Calculated properties

With HSE06-D3(BJ)//r²SCAN+rVV10, we obtain for the reaction Si(SiH3)4(g) → Si(SiH3)3* + SiH3* (dissociative adsorption) at two bonded surface atoms (bare Si and bare Si) on otherwise H-covered Si(110) (1.25 nm² cell) (remark: its k-points omit Γ, so the gap may be too wide) a calculated thin-slab band gap with surface states for the starting surface of 1.40 eV, an ε_HOMO of the starting slab relative to the vacuum level of -5.37 eV, a vacuum-referenced LUMO level of the slab prior to the reaction of -3.97 eV, a calculated thin-slab Eg at the TS including surface states of 1.80 eV and a calculated thin-slab band gap including surface states with the products adsorbed of 2.48 eV.
With r²SCAN+rVV10, we obtain for the reaction N-SiH2(NEt2)* + N2H4 → N-SiH2(NHNH2)* + HNEt2 (co-reactant's ligand exchange; following N-H* + SiH2(NEt2)2 → N-SiH2(NEt2)* + HNEt2; the grafted Si is bonded to one NH of the surface) on β-Si3N4(0001) with 6.0 NH2 and 6.0 NH per nm² (1.50 nm² cell) a calculated thin-slab band gap with surface states for the starting surface of 3.79 eV, a calculated thin-slab Eg at the TS including surface states of 3.69 eV and a calculated final-state band gap Eg of the thin slab (with surface states, without any gas-phase product) of 3.87 eV.
With HSE06-D3(BJ)//r²SCAN+rVV10, we obtain for the reaction NH2(g) + H* → NH3(g) (abstraction by a radical) at a surface N atom on H-covered AlN(000-1) (H on three top atoms in four, 1.00 nm² cell) (remark: its k-points omit Γ, so the gap may be too wide) a calculated thin-slab band gap with surface states for the starting surface of 4.06 eV, an ε_HOMO of the starting slab relative to the vacuum level of -4.77 eV, a vacuum-referenced LUMO level of the slab prior to the reaction of -0.71 eV, a calculated thin-slab Eg at the TS including surface states of 1.32 eV, a calculated final-state band gap Eg of the thin slab (with surface states, without any gas-phase product) of 1.46 eV and a position of the slab's highest filled level on the vacuum scale following the reaction and release of any volatile product of -4.90 eV.
Calculations on the etch step (*Ge)GeH2Cl + HF(g) + H2O(g) → *GeH + GeH2ClF(g) + H2O(g) (HF breaking the last Ge-Ge back bond, with H2O as the proton's relay) on Ge(111), with one H on each top Ge atom (1.25 nm² cell) with HSE06-D3(BJ)//r²SCAN+rVV10 (remark: its k-points omit Γ, so the gap may be too wide) yield a calculated electronic band gap of the thin slab prior to the step, with surface states included of 1.82 eV, a position of the slab's highest filled level prior to reaction, with the vacuum level set to zero of -5.11 eV, an E_LUMO − E_vac of the slab before reaction of -3.29 eV, a calculated electronic gap of the thin product slab (surface states included, no gas-phase products present) of 1.82 eV, a highest occupied orbital energy ε_HOMO of the slab relative to E_vac (post-step, any volatile product removed) of -4.87 eV and a slab LUMO energy vs. vacuum after reaction, with any gas-phase product removed of -3.05 eV.